DFT results

compound & space group & method & absolute value of the nuclear quadrupole coupling constant of vanadium [MHz] & highest NQR transition frequency for V [MHz] \\
\hline
titanium vanadium silicide TiV$_2$Si$_6$ & No. 21 & r²SCAN & 2.20 & 0.425 \\